DFT (r2SCAN) gives the Rb7Er6IrS14 (2-1-13) surface [R-3] an E_surf of 0.51 J/m².
DFT (r2SCAN) gives the Nb4SiC3 MAX phase (10-11) surface an E_surf of 2.08 J/m².
DFT (r2SCAN) predicts that the Zn3CrN4 (010) surface [Pmn2_1] (non-spin-polarized) has an E_surf of 1.04 J/m².
DFT (r2SCAN) gives the LiAc2NbO6 (10-1) surface [P2_1/c] an E_surf of 0.93 J/m².
DFT (r2SCAN) gives the Zr10Te11 (0001) surface [R3m] an E_surf of 0.06 J/m².
r2SCAN+rVV10 gives the (10-10) surface of Ru2ZnSn [P63/mmc] an E_surf of 1.81 J/m².
DFT (r2SCAN) gives the Ni8Ir18Au (110) surface [Immm] (non-spin-polarized) an E_surf of 2.11 J/m².
DFT (r2SCAN) predicts that the (21-31) surface of Y7Pd3 [P63mc] has an E_surf of 1.08 J/m².